La5NO2SeS3 [Cm, monoclinic] by HSE06 → calculated band-gap energy 2.27 eV
(100) Sr2CdPAs surface [Cmc21, orthorhombic], 8.7 Å film by HISS+SOC → ionisation energy 4.01 eV
InGaO3 II, Gd_{In} defect, 1 in 6 by PBEsol → length of lattice vector a 3.359 angstrom, unit-cell parameter c 11.99 angstrom, ⟨d⟩ from the doped site to its 6 NNs 2.306 angstrom, relative variation of the volume per atom 1.488 %
(10-10) intermetallic Y3RhIn2Al3 surface [P-62m, hexagonal], 12.3 Å film by HSE06 → DOS near E_F (about ±0.2 eV) 0.599 states/eV per atom